According to MS2, a neutral missing In atom (site 3 of 4) in trigonal Al$_{2}$As$_{3}$In$_{4}$Sb$_{3}$ [P3m1, no. 156] (36-atom cell) (remark: doubtful) has a total magnetization of the cell of 0.358 μ_B and a maximum local spin moment of 0.072 μ_B.

According to PBEsol+U, I replacing Se in marcasite-type FeSe$_{2}$ (1 in 16) has a total magnetization of the cell of 17 μ_B and a maximum local spin moment of 2.470 μ_B.

At the DFT-PBE level, a neutral missing In atom (site 2 of 3) in trigonal ordered In$_{0.75}$Ga$_{0.25}$N [P3m1, no. 156] (32-atom cell) shows a total magnetization of the cell of 2.998 μ_B and a maximum local spin moment of 0.476 μ_B.

At the PBE+D3 level, Te replacing Cl in matlockite-type BaClF (1 in 8) shows a total magnetization of the cell of 1 μ_B and a maximum local spin moment of 0.900 μ_B.

At the DFT-PBEsol level, Bi replacing Se in a sheet of SSeW (14.3% Bi) shows a total magnetization of the cell of 1 μ_B and a maximum local spin moment of 0.109 μ_B.

According to DFT (r2SCAN), C replacing N (site 3 of 3) in trigonal AlGa$_{5}$N$_{6}$ [P31m, no. 157] (5.56% C) (remark: doubtful: the moment doesn't fit the electron count, so bands are partly filled on this k-mesh) has a total magnetization of the cell of 0.867 μ_B and a maximum local spin moment of 0.200 μ_B.

According to DFT-PBEsol, Pb replacing In in rhombohedral AlInO$_{3}$ [R3c, no. 161] (1 in 8) has a total magnetization of the cell of 0.924 μ_B and a maximum local spin moment of 0.229 μ_B.

According to DFT-PBE, a neutral missing Hf atom in a sheet of HfS$_{2}$ (36-atom cell) (remark: doubtful: the moment doesn't fit the electron count, so bands are partly filled on this k-mesh) has a total magnetization of the cell of 3 μ_B and a maximum local spin moment of 0.278 μ_B.

At the DFT-PBE level, Al substituting for Sn in ZnSnN2 [R3m] (1 in 7) (remark: doubtful) shows a total magnetization of the cell of 0.417 μ_B and a maximum local spin moment of 0.052 μ_B.

According to RPBE, As replacing S in hexagonal GaSSeTl [P$\bar{6}$m2, no. 187] (1 in 8) (remark: doubtful) has a total magnetization of the cell of 0.323 μ_B and a maximum local spin moment of 0.030 μ_B.

At the DFT-PBEsol level, Zr replacing Lu in trigonal GaLuO$_{3}$ [P3m1, no. 156] (under -3.6% of biaxial strain in the (0001) plane (on the ordered crystal's own axes), 25% Zr) (remark: doubtful) shows a total magnetization of the cell of 0.112 μ_B and a maximum local spin moment of 0.008 μ_B.

At the DFT-PBE level, N substituting for O (site 6 of 6) in K3TaNb2O9 [Cm] (5.56% N) shows a total magnetization of the cell of 1 μ_B and a maximum local spin moment of 0.814 μ_B.

At the r²SCAN+D3(BJ) level, Br replacing S (site 2 of 4) in trigonal ordered AlSe$_{0.5}$S$_{0.5}$ [P3m1, no. 156] (1 in 12) (remark: doubtful: the moment doesn't fit the electron count, so bands are partly filled on this k-mesh) shows a total magnetization of the cell of 0.611 μ_B and a maximum local spin moment of 0.024 μ_B.

At the PBEsol+D3 level, Ag replacing Si in hexagonal O$_{2}$Si [P6$_{3}$22, no. 182] (1 in 12) shows a total magnetization of the cell of 3 μ_B.

According to DFT-PBEsol, a neutral Fe vacancy in ε-FeSi [P213] (32-atom cell) has a total magnetization of the cell of 1.998 μ_B and a maximum local spin moment of 0.518 μ_B.

At the r²SCAN+D3(BJ) level, P replacing S (site 5 of 5) in triclinic ordered SnS$_{1.25}$Se$_{0.75}$ [P1, no. 1] (1 in 10) shows a total magnetization of the cell of 1 μ_B and a maximum local spin moment of 0.317 μ_B.

According to DFT (r2SCAN), vanadium replacing Hg (next to 4 Te) in trigonal Hg$_{3}$STe$_{2}$ [P3m1, no. 156] (1 in 12) (remark: doubtful: the moment doesn't fit the electron count, so bands are partly filled on this k-mesh) has a total magnetization of the cell of 2.778 μ_B and a maximum local spin moment of 2.404 μ_B.

According to DFT (LDA), a neutral missing Zn atom in monoclinic ordered Cd$_{0.5}$Zn$_{0.5}$O [Cm, no. 8] (under +3% of biaxial strain in the (10-10) plane (on the ordered crystal's own axes), 36-atom cell) (remark: doubtful: the moment doesn't fit the electron count, so bands are partly filled on this k-mesh) has a total magnetization of the cell of 1.811 μ_B and a maximum local spin moment of 0.281 μ_B.

According to RPBE, Si replacing Bi in a sheet of BiITe (under +0.75% of biaxial strain in its plane, 25% Si) has a total magnetization of the cell of 1 μ_B and a maximum local spin moment of 0.259 μ_B.

According to DFT-PBEsol, monoclinic AlHf$_{5}$N$_{8}$ [Pm, no. 6] (close pair) (remark: doubtful: the moment doesn't fit the electron count, so bands are partly filled on this k-mesh) has a total magnetization of the cell of 0.550 μ_B and a maximum local spin moment of 0.060 μ_B.

According to DFT (r2SCAN), P substituting for C in LiC [Immm] (1 in 16) has a total magnetization of the cell of 1 μ_B and a maximum local spin moment of 0.225 μ_B.

According to hybrid DFT (HSE06), a neutral missing Pb atom in rock-salt PbTe (32-atom cell) has a total magnetization of the cell of 2 μ_B and a maximum local spin moment of 0.076 μ_B.

According to PBEsol+D3(BJ), a neutral Al-on-As antisite (site 3 of 7) in Ga4Al3As7 [Cm] (42-atom cell) (remark: doubtful) has a total magnetization of the cell of 0.433 μ_B and a maximum local spin moment of 0.028 μ_B.

According to rev-vdW-DF2, a neutral Mo interstitial in Mo4S3Te5 [Pm] (24-atom cell) (remark: doubtful: the moment doesn't fit the electron count, so bands are partly filled on this k-mesh) has a total magnetization of the cell of 1.781 μ_B and a maximum local spin moment of 0.928 μ_B.

At the DFT-PBE level, Nb replacing Mo in trigonal MoSTe$_{3}$W [P3m1, no. 156] (1 in 4) (remark: doubtful) shows a total magnetization of the cell of 0.000 μ_B and a maximum local spin moment of 0.000 μ_B.

According to AM05, a neutral missing Mn atom in spinel MnSc$_{2}$Se$_{4}$ (28-atom cell) has a total magnetization of the cell of 13 μ_B and a maximum local spin moment of 4.199 μ_B.

At the AM05 level, a neutral Ge vacancy in GeSi3 [Pmn21] (under +1.5% of biaxial strain in the (001) plane, 32-atom cell) (remark: doubtful) shows a total magnetization of the cell of 0.220 μ_B and a maximum local spin moment of 0.019 μ_B.

According to DFT-PBE, Hg replacing Al in orthorhombic AlB$_{2}$P$_{3}$ [Cmc2$_{1}$, no. 36] (1 in 12) (remark: doubtful) has a total magnetization of the cell of 0.249 μ_B and a maximum local spin moment of 0.019 μ_B.

According to hybrid DFT (HSE06), neutral antisite S on the Pb sublattice in galena (PbS) [Fm$\bar{3}$m, no. 225] (32-atom cell) (remark: doubtful) has a total magnetization of the cell of 1.997 μ_B.

At the vdW-DF-C09 level, Pb replacing Al in layered α-AlLiO$_{2}$ (under +1% of biaxial strain in the (0001) plane ({111} on the underlying cubic axes), 1 in 13) shows a total magnetization of the cell of 1 μ_B and a maximum local spin moment of 0.249 μ_B.

At the rSCAN level, Te replacing Br (site 3 of 3) in orthorhombic Br$_{4}$Cs$_{2}$Zn [Pnma, no. 62] (1 in 16) shows a total magnetization of the cell of 1 μ_B and a maximum local spin moment of 0.451 μ_B.

At the revPBE level, Te replacing P in B3 AlP (1 in 16) (remark: doubtful) shows a total magnetization of the cell of 0.111 μ_B and a maximum local spin moment of 0.015 μ_B.